First-principles data

Q: What does DFT (r2SCAN) give for In3GaAs4 in R3m, No. 160 (on the lattice of In3GaP4)?
A: The average nearest-neighbor distance is 2.485 angstrom and the mean As-site bond distance (CN = 4) is 2.512 angstrom.